formula; case; method; remark; A_iso(²⁹Si) [MHz]; silicon-29 dipolar hyperfine coupling constant (A∥ − A_iso)/2 [MHz]
diamond cubic silicon; Au–N defect pair (AuSi–NSi), charge +1, spin 1/2, about C1 symmetry, nucleus: Si with 3 Si at 2.33 to 2.36 Å and 1 Au at 2.42 Å, with the most spin; r2SCAN on HSE06 geometries; the isotropic part lacks core polarization; -67.9; -23.9